DFT results

| Formula | Case | Functional | Remark | Result |
|---|---|---|---|---|
| α-cristobalite SiO2(101) surface with a single-silanol density of 4.9 nm⁻² | reaction O-Si(nPr)Cl2* + H2O → O-SiCl2(OH)* + C3H8 (co-reactant's ligand exchange; following O-H* + Si(nPr)Cl3 → O-Si(nPr)Cl2* + HCl; the grafted Si is bonded to one O of the surface), A = 1.63 nm² per surface cell | r²SCAN+rVV10 | not checked against measurements | E_ads before reaction (negative = bound) -0.74 eV; overall reaction energy, from separated reactants to separated products -0.98 eV; reaction energy at the most stable site found, from separated reactants to separated products -1.19 eV; reaction energy ΔE, separated reactants → adsorbed products (before desorption) -1.26 eV; ΔE_des of the gaseous product 0.28 eV |
| (111)-oriented silicon in which every top surface atom carries one Br atom | etch step (*Si)3SiBr + HF(g) → (*Si)3SiF + HBr(g) (HF replacing Br), simulation cell of 1.15 nm² | rev-vdW-DF2//r²SCAN+rVV10 | not checked against measurements | adsorption energy E_ads before reaction (negative = exothermic) -0.17 eV; energy of the separated products relative to the separated reactants -0.12 eV; energy of the adsorbed products relative to the separated reactants -0.37 eV; E_des of the gaseous product 0.25 eV |